r2SCAN+U+rVV10 gives a (01-12)-oriented surface of thallium titanium fluoride (Tl2TiF6) in P-3m1 a surface energy σ of 0.35 J/m². r2SCAN predicts that a (001)-oriented surface of intermetallic ScWOs in Imma has an electron work function of 3.82 eV. r2SCAN+rVV10 gives interstitial H in Ba2CdSbP in Cmc21 (remark: may include the filling of a band) a binding energy of a single interstitial H atom of -0.52 eV. r2SCAN+rVV10 gives Li2MgSiTe4 in I-42m a shear modulus of elasticity of 12 GPa and a Young's modulus (Y) of 32 GPa.